{"formula": "MgYSn2 intermetallic", "sg": "I4/mmm, No. 139", "case": "(100) slab, 6.8 Å film", "xc": "LDA", "remark": "doubtful: it includes the strain energy of another functional's geometry", "specific surface energy [J/m2]": 0.95}
{"formula": "CuAl2O4 (copper aluminum oxide)", "sg": "I4_1/amd, No. 141", "case": "Fe replacing Al, 1 in 8", "xc": "r2SCAN", "remark": "doubtful: it includes the strain energy of another functional's geometry", "substitution energy [eV]": 4.17}
{"formula": "MoAl5", "sg": "R-3c", "xc": "LDA", "DOS near EF (about ±0.4 eV) [states/eV per atom]": 0.276}
{"formula": "Fe2Co5Ni3 intermetallic", "sg": "P3m1, No. 156", "xc": "MACE-MPA-0 (machine-learned potential)", "K0 [GPa]": 169}
{"formula": "Lu2O3 (lutetium oxide)", "sg": "R-3c, No. 167", "xc": "r2SCAN+D4", "theoretical max. energy gap near EF [eV]": 4.605, "theoretical E_gap (HOMO-LUMO) [eV]": 4.605, "measured": "Lu2O3 (cubic, Ia-3): band gap 5.8 eV"}
{"formula": "Rh5Pt7", "sg": "C2/m", "case": "Ir substituting for Pt (next to 6 Pt and 6 Rh), 1 in 21", "xc": "PBEsol", "DOS near EF (about ±0.4 eV) [states/eV per atom]": 1.537}
{"formula": "MgVCo2 intermetallic", "sg": "P4/mmm, No. 123", "xc": "PET-OMat-S (machine-learned potential)", "elastic stiffness c44 [GPa]": 74.89, "Poisson's ratio from the Hill-averaged bulk and shear moduli": 0.280, "polycrystalline longitudinal sound velocity [km/s]": 5.877, "speed of sound (shear waves, polycrystal) [km/s]": 3.251, "θD from elastic constants [K]": 459.1}
{"formula": "MgZn4O5", "sg": "Immm", "xc": "PBEsol", "ΔHf [eV/atom]": -1.64}
{"formula": "Mg2NiTe3", "sg": "P6322", "xc": "MVS", "remark": "not the ground state; doubtful", "DOS near EF (about ±0.4 eV) [states/eV per atom]": 0.493}
{"formula": "LiO3", "sg": "Imm2", "case": "(010) surface, 9.9 Å film", "xc": "r2SCAN", "remark": "doubtful", "work function Φ [eV]": 6.52}
{"formula": "InAl2As3 (indium aluminum arsenide)", "sg": "Pmn2_1, No. 31", "case": "(100) slab, 6.2 Å film", "xc": "HSE06", "specific surface energy [J/m2]": 0.74}
{"formula": "Au3In5Sn intermetallic", "case": "thin film exposing the (010) face, about 14 Å thick ({110} on the underlying cubic axes), with Sb for the outermost In", "xc": "LDA", "work function Φ [eV]": 4.46}
{"formula": "Sr3CoC3PN2", "sg": "Pm, No. 6", "xc": "PBEsol", "ΔHf [eV/atom]": -0.50}
{"formula": "VCo2Ni3", "sg": "Cm", "xc": "r2SCAN", "remark": "doubtful", "cell volume per atom [A^3/atom]": 10.9}
{"formula": "Ti2Nb2CN3", "sg": "C2/m, No. 12", "xc": "r2SCAN", "a-axis length [Å]": 10.18, "unit-cell parameter b [Å]": 3.070, "unit cell dimension c [Å]": 5.367, "theoretical density [g/cc]": 6.746, "average nearest-neighbour interatomic distance [Å]": 2.126, "β (conventional cell) [°]": 99.91}
{"formula": "Sr2Pt3AgAl4", "sg": "P-4m2", "case": "neutral Al vacancy (site 2 of 3), 30-atom cell", "xc": "PBEsol", "DOS near EF (about ±0.4 eV) [states/eV per atom]": 0.521}
{"formula": "Ta2Sn3Se10 (tantalum tin selenide)", "sg": "P-1, No. 2", "case": "neutral Se on the Sn site (site 2 of 2), 30-atom cell", "xc": "HISS", "DOS near EF (about ±0.4 eV) [states/eV per atom]": 0.160}
{"formula": "Zn3InAlSe6", "sg": "R3", "case": "Cl substituting for Se (next to 1 In and 3 Zn), 1 in 18", "xc": "PBEsol", "remark": "doubtful", "cell spin magnetic moment [μB]": 0.250, "largest atomic spin magnetic moment [μB]": 0.063}
{"formula": "KRbZrCl4Br2", "sg": "I-4, No. 82", "xc": "HSE06", "theoretical band-gap energy [eV]": 4.61}
{"formula": "RuI3", "case": "sheet", "xc": "r2SCAN", "largest atomic spin magnetic moment [μB]": 0.690}
{"formula": "Pb3CdS4 (lead cadmium sulfide)", "sg": "Imm2, No. 44", "case": "Ag replacing Pb (5-fold site), 1 in 9", "xc": "HSE06", "theoretical E_gap (HOMO-LUMO) [eV]": 0.000}
{"formula": "AuSnSb (gold tin antimonide)", "sg": "P3m1, No. 156", "case": "neutral vacancy on the Sb sublattice, 27-atom cell, from the pure elements", "xc": "AM05", "remark": "doubtful: it includes the strain energy of another functional's geometry", "E_form [eV]": 1.25}
{"formula": "In2Ga5P7 (indium gallium phosphide)", "sg": "Cm, No. 8", "case": "Si replacing Ga (site 1 of 5), 1 in 10", "xc": "r2SCAN", "a-axis length [Å]": 13.02, "unit-cell parameter b [Å]": 3.981, "unit cell dimension c [Å]": 11.73, "average distance from the dopant site to its 4 nearest neighbors [Å]": 2.290, "change in average atomic volume [%]": -0.476}
{"formula": "Sc3RuAl2 intermetallic", "sg": "P4/mmm, No. 123", "xc": "r2SCAN", "DOS near EF (about ±0.4 eV) [states/eV per atom]": 0.357}
{"formula": "Pd3V2S8 (palladium vanadium sulfide)", "sg": "P-3m1, No. 164", "case": "2D form, 3 layers", "xc": "rVV10", "cleaving energy [J/m2]": 0.47}
{"formula": "ZnIn5Te8 (zinc indium telluride)", "sg": "C2, No. 5", "case": "neutral vacancy on the In sublattice (site 2 of 4), 28-atom cell", "xc": "r2SCAN+D3(BJ)", "DOS near EF (about ±0.4 eV) [states/eV per atom]": 0.285}
{"formula": "Fe3Co4Ni5 intermetallic", "sg": "P2/m, No. 10", "xc": "PBEsol+DMFT", "maximum dynamically screened moment of a d shell in the paramagnetic state [μB]": 2.318, "instantaneous d-shell moment (maximum over sites) [μB]": 2.624}
{"formula": "CoIrAl2O8", "sg": "Immm", "xc": "OFR2", "magnetic moment per atom [Bohr magnetons per atom]": 0.04}
{"formula": "Co8Al intermetallic", "sg": "I4/mmm, No. 139", "case": "(100) slab, 11.1 Å film", "xc": "r2SCAN+rVV10", "work function Φ [eV]": 4.56}
{"formula": "Yb2AgAuIn4 intermetallic", "sg": "Amm2, No. 38", "xc": "r2SCAN+SOC", "ΔHf [eV/atom]": -0.54}
{"formula": "MoIr2", "sg": "Cmcm", "xc": "r2SCAN", "a-axis length [Å]": 2.760, "unit-cell parameter b [Å]": 14.38, "unit cell dimension c [Å]": 4.387, "theoretical density [g/cc]": 18.33, "average nearest-neighbour interatomic distance [Å]": 2.707, "separation of the closest pair of atoms [Å]": 2.700}
{"formula": "Cu3SbTe4", "sg": "I-42m, No. 121", "case": "neutral vacancy on the Cu sublattice (site 1 of 2), 40-atom cell, from the pure elements", "xc": "OFR2", "remark": "doubtful: it includes the strain energy of another functional's geometry", "E_form [eV]": 0.47}